A surface Hf atom (bonded to 6 O and H; 0.9 Å below the adsorbate-free surface's top heavy atom) beside reacted B2H6 (rearranged) on clean monoclinic HfO2(-111) surface (coverage 0.76 per nm²) was studied in r2SCAN+rVV10 (remark: other products may be lower), where its shortest bond length Hf-O equals 2.04 Å, its longest bond length Hf-O equals 2.24 Å and its bond length Hf-H equals 2.14 Å.